Calculated properties

tetragonal CdZn2STe2 [I-4m2], under uniaxial strain of +1.5% in the [001] direction by MACE-MPA-0 (machine-learned potential) → ΔE vs. the undeformed cell 0.624 meV atom⁻¹, longitudinal stress in uniaxial tension (+) or compression (−) 0.475 GPa
Li2ZnBr3Cl [Cm] by PET-OMAD-S+D3(BJ) (machine-learned potential) → polycrystalline transverse sound velocity 1.457 km/s, Debye temperature derived from elastic moduli 169.2 K
tetragonal Hf4GaPb [I422] by MACE-MPA-0 (machine-learned potential) → lowest optical-branch frequency at the BZ center (negative for an imaginary mode) 37.68 cm^-1
trigonal CdMgSSe [P3m1] by PET-OMat-S (machine-learned potential) → lowest optical-branch frequency at the BZ center (negative for an imaginary mode) 26.10 cm^-1
Ra2YMoO6 [Fm-3m], +1.5% biaxial strain in the (001) plane by DFT-PBEsol → calculated band gap E_g 0.00 eV
tungstenite (tungsten disulfide) [P63/mmc], +3.38% [11-20]/[0001] shear strain by MACE-MPA-0+D3(BJ) (machine-learned potential) → ΔE vs. the undeformed cell 1.031 meV atom⁻¹, σ_shear 0.565 GPa
tetragonal ScPt8 [I4/mmm] by DFT-PBEsol → elastic stiffness constant C33 348.5 GPa, elastic stiffness constant C44 123.6 GPa, isotropic Poisson ratio (VRH) 0.332, longitudinal acoustic velocity (polycrystalline average) 4.472 km/s, polycrystalline transverse sound velocity 2.243 km/s, Debye temperature derived from elastic moduli 302.4 K
trigonal Zr3V2CN4 [P3m1] by DFT-PBEsol → ρ_calc 6.857 g/cm3, mean nearest-neighbour distance 2.184 Å, lattice parameter along the a axis 2.978 Å, unit cell dimension c 13.99 Å, mean distance d_avg of the 6 nearest atoms from the Zr site 2.277 Å